Sr2ZnGa4Ge3 [P-4m2] was studied in DFT (r2SCAN), where its field gradient Vzz (Sr) equals -0.81 ×10²¹ V/m², its field gradient's asymmetry (Sr) equals 0.05, its quadrupole coupling size (Sr) equals 5.97 MHz, its highest NQR line (Sr) equals 0.995 MHz, its field gradient Vzz (Zn) equals -3.76 ×10²¹ V/m² and its field gradient's asymmetry (Zn) equals 0.00. Within r²SCAN+U, NaPu₄O₁₂ [P1̄, No. 2] is found to have a field gradient Vzz (Na) of 1.29 ×10²¹ V/m², a field gradient's asymmetry (Na) of 0.91, a quadrupole coupling size (Na) of 3.24 MHz and a highest NQR line (Na) of 1.83 MHz. LaTiGe3 [P63/mmc] was studied in DFT (r2SCAN), where its field gradient Vzz (La) equals 2.66 ×10²¹ V/m², its field gradient's asymmetry (La) equals 0.00, its quadrupole coupling size (La) equals 13.3 MHz, its highest NQR line (La) equals 2.84 MHz, its field gradient Vzz (Ti) equals -2.46 ×10²¹ V/m² and its field gradient's asymmetry (Ti) equals 0.00. PbMnI₄ [C2/m, No. 12] was studied in r²SCAN+U+rVV10, where its field gradient Vzz (Pb) equals -4.02 ×10²¹ V/m², its field gradient's asymmetry (Pb) equals 0.99, its field gradient Vzz (Mn) equals -0.86 ×10²¹ V/m², its field gradient's asymmetry (Mn) equals 0.70, its quadrupole coupling size (Mn) equals 6.84 MHz and its highest NQR line (Mn) equals 1.90 MHz. ruthenium diselenide (RuSe₂) [C2/m, No. 12] was studied in r²SCAN+rVV10, where its field gradient Vzz (Ru) equals 9.04 ×10²¹ V/m², its field gradient's asymmetry (Ru) equals 0.11, its quadrupole coupling size (Ru) equals 101 MHz and its highest NQR line (Ru) equals 30.1 MHz. Rb₃ZnNi₂F₉ [P3̄m1, No. 164] was studied in r²SCAN+U, where its field gradient Vzz (Zn) equals 0.00 ×10²¹ V/m², its field gradient Vzz (Ni) equals 0.007 ×10²¹ V/m², its field gradient's asymmetry (Ni) equals 0.00, its quadrupole coupling size (Ni) equals 0.026 MHz and its highest NQR line (Ni) equals 0.013 MHz. SrAg3Au8 [R3m] was studied in DFT (r2SCAN), where its field gradient Vzz (Sr) equals -0.53 ×10²¹ V/m², its field gradient's asymmetry (Sr) equals 0.00, its quadrupole coupling size (Sr) equals 3.94 MHz and its highest NQR line (Sr) equals 0.657 MHz. Within r²SCAN+rVV10, Ag₃TeS₄ [Pmn2₁, No. 31] is found to have a field gradient Vzz (Te) of -16.2 ×10²¹ V/m² and a field gradient's asymmetry (Te) of 0.12. Within DFT (r2SCAN), Sc₂ZrNiIr₂Al₃ [Amm2, No. 38] is found to have a field gradient Vzz (Sc) of 2.29 ×10²¹ V/m², a field gradient's asymmetry (Sc) of 0.55, a quadrupole coupling size (Sc) of 12.2 MHz, a highest NQR line (Sc) of 2.53 MHz, a field gradient Vzz (Zr) of -5.17 ×10²¹ V/m² and a field gradient's asymmetry (Zr) of 0.97. Within r²SCAN+rVV10, In₂(BF₄)F [Cm, No. 8] is found to have a field gradient Vzz (In) of -39.1 ×10²¹ V/m², a field gradient's asymmetry (In) of 0.60, a quadrupole coupling size (In) of 729 MHz, a highest NQR line (In) of 118 MHz, a field gradient Vzz (B) of 0.40 ×10²¹ V/m² and a field gradient's asymmetry (B) of 0.51. OsTc₂O₈ [P3̄m1, No. 164] was studied in r²SCAN+rVV10, where its field gradient Vzz (Tc) equals 3.61 ×10²¹ V/m², its field gradient's asymmetry (Tc) equals 0.00, its quadrupole coupling size (Tc) equals 11.3 MHz and its highest NQR line (Tc) equals 1.88 MHz. Within r²SCAN+U, Sr₂BiFeO₆ [Fm3̄m, No. 225] is found to have a field gradient Vzz (Sr) of -0.126 ×10²¹ V/m², a field gradient's asymmetry (Sr) of 0.00, a quadrupole coupling size (Sr) of 0.926 MHz, a highest NQR line (Sr) of 0.154 MHz, a field gradient Vzz (Fe) of 0.073 ×10²¹ V/m² and a field gradient's asymmetry (Fe) of 0.00. Within DFT (r2SCAN), Fe₅Ni₂ [I4/mmm, No. 139] is found to have a field gradient Vzz (Ni) of -5.17 ×10²¹ V/m², a field gradient's asymmetry (Ni) of 0.00, a quadrupole coupling size (Ni) of 20.2 MHz and a highest NQR line (Ni) of 10.1 MHz. V₄InC₂S [P6̄m2, No. 187] was studied in DFT (r2SCAN), where its field gradient Vzz (S) equals 1.90 ×10²¹ V/m², its field gradient's asymmetry (S) equals 0.00, its quadrupole coupling size (S) equals 3.19 MHz and its highest NQR line (S) equals 1.60 MHz. C₁₀H₉NO₄ [P1̄, No. 2] was studied in r²SCAN+rVV10, where its field gradient Vzz (N) equals -2.50 ×10²¹ V/m², its field gradient's asymmetry (N) equals 0.14, its quadrupole coupling size (N) equals 1.23 MHz and its highest NQR line (N) equals 0.969 MHz. RbK₃(TeO₃)₂ [P3̄, No. 147] was studied in DFT (r2SCAN), where its field gradient Vzz (Rb) equals -4.46 ×10²¹ V/m², its field gradient's asymmetry (Rb) equals 0.00, its quadrupole coupling size (Rb) equals 14.4 MHz, its highest NQR line (Rb) equals 7.20 MHz, its field gradient Vzz (Te) equals -38.8 ×10²¹ V/m² and its field gradient's asymmetry (Te) equals 0.00. Rh₃Ga [Pmmn, No. 59] was studied in DFT (r2SCAN), where its field gradient Vzz (Ga) equals -1.02 ×10²¹ V/m², its field gradient's asymmetry (Ga) equals 0.63, its quadrupole coupling size (Ga) equals 4.22 MHz and its highest NQR line (Ga) equals 2.24 MHz. inverse trirutile Cr2WO6 [P42/mnm] was studied in r²SCAN+U, where its field gradient Vzz (Cr) equals -0.139 ×10²¹ V/m², its field gradient's asymmetry (Cr) equals 0.18, its quadrupole coupling size (Cr) equals 0.504 MHz, its highest NQR line (Cr) equals 0.253 MHz, its field gradient Vzz (W) equals -10.0 ×10²¹ V/m² and its field gradient's asymmetry (W) equals 0.66. Ba₂SnBr [C2/m, No. 12] was studied in r²SCAN+rVV10, where its field gradient Vzz (Sn) equals 20.5 ×10²¹ V/m², its field gradient's asymmetry (Sn) equals 0.51, its field gradient Vzz (Br) equals -1.88 ×10²¹ V/m², its field gradient's asymmetry (Br) equals 0.54, its quadrupole coupling size (Br) equals 14.0 MHz and its highest NQR line (Br) equals 7.33 MHz. Within r²SCAN+rVV10, C14H12CoN8 [P-1] is found to have a field gradient Vzz (Co) of -10.3 ×10²¹ V/m², a field gradient's asymmetry (Co) of 0.30, a quadrupole coupling size (Co) of 105 MHz and a highest NQR line (Co) of 22.3 MHz. BaAg₂In₂ [C2/c, No. 15] was studied in DFT (r2SCAN), where its field gradient Vzz (In) equals -10.6 ×10²¹ V/m², its field gradient's asymmetry (In) equals 0.52, its quadrupole coupling size (In) equals 197 MHz and its highest NQR line (In) equals 32.2 MHz. Tl₂YP₂S₇ [C2/c, No. 15] was studied in r²SCAN+rVV10, where its field gradient Vzz (Y) equals -5.15 ×10²¹ V/m² and its field gradient's asymmetry (Y) equals 0.21. Within r²SCAN+rVV10, La₈CN₃ [C2/m, No. 12] is found to have a field gradient Vzz (C) of 0.12 ×10²¹ V/m² and a field gradient's asymmetry (C) of 0.40. Within DFT (r2SCAN), YScPdAu [Amm2, No. 38] is found to have a field gradient Vzz (Pd) of -10.4 ×10²¹ V/m², a field gradient's asymmetry (Pd) of 0.70, a quadrupole coupling size (Pd) of 166 MHz and a highest NQR line (Pd) of 46.1 MHz. Bi₅Al₃Br₁₂ [R3̄c, No. 167] was studied in r²SCAN+rVV10, where its field gradient Vzz (Al) equals 0.88 ×10²¹ V/m², its field gradient's asymmetry (Al) equals 0.50, its quadrupole coupling size (Al) equals 3.12 MHz and its highest NQR line (Al) equals 0.897 MHz. Within DFT (r2SCAN), BaAuZn [Immm] is found to have a field gradient Vzz (Ba) of -4.79 ×10²¹ V/m², a field gradient's asymmetry (Ba) of 0.53, a quadrupole coupling size (Ba) of 27.3 MHz, a highest NQR line (Ba) of 14.3 MHz, a field gradient Vzz (Zn) of 8.20 ×10²¹ V/m² and a field gradient's asymmetry (Zn) of 0.32. NiMn₂S₄ [Fd3̄m, No. 227] was studied in DFT (r2SCAN), where its field gradient Vzz (Ni) equals 0.00 ×10²¹ V/m², its field gradient Vzz (Mn) equals 0.13 ×10²¹ V/m², its field gradient's asymmetry (Mn) equals 0.00, its quadrupole coupling size (Mn) equals 1.04 MHz, its highest NQR line (Mn) equals 0.312 MHz and its field gradient Vzz (S) equals 1.21 ×10²¹ V/m². Mg₃Rh₃CuGa₂ [P6̄2m, No. 189] was studied in DFT (r2SCAN), where its field gradient Vzz (Cu) equals 4.90 ×10²¹ V/m², its field gradient's asymmetry (Cu) equals 0.00, its quadrupole coupling size (Cu) equals 26.0 MHz, its highest NQR line (Cu) equals 13.0 MHz, its field gradient Vzz (Ga) equals 4.94 ×10²¹ V/m² and its field gradient's asymmetry (Ga) equals 0.00. AgRhF₇ [Pnma, No. 62] was studied in DFT (r2SCAN), where its field gradient Vzz (Ag) equals 16.4 ×10²¹ V/m², its field gradient's asymmetry (Ag) equals 0.01, its field gradient Vzz (Rh) equals 18.0 ×10²¹ V/m² and its field gradient's asymmetry (Rh) equals 0.03. CaBi₂InO₆ [R3, No. 146] was studied in DFT (r2SCAN), where its field gradient Vzz (Ca) equals 1.77 ×10²¹ V/m², its field gradient's asymmetry (Ca) equals 0.00, its quadrupole coupling size (Ca) equals 1.74 MHz, its highest NQR line (Ca) equals 0.373 MHz, its field gradient Vzz (In) equals 4.79 ×10²¹ V/m² and its field gradient's asymmetry (In) equals 0.00. V2SeS3 [C2/m] was studied in r²SCAN+rVV10, where its field gradient Vzz (Se) equals -11.3 ×10²¹ V/m² and its field gradient's asymmetry (Se) equals 0.81. Within DFT (r2SCAN), IrPtZnGa [Pmmm, No. 47] is found to have a field gradient Vzz (Zn) of -2.79 ×10²¹ V/m², a field gradient's asymmetry (Zn) of 0.87, a quadrupole coupling size (Zn) of 8.23 MHz, a highest NQR line (Zn) of 2.22 MHz, a field gradient Vzz (Ga) of 3.58 ×10²¹ V/m² and a field gradient's asymmetry (Ga) of 0.23.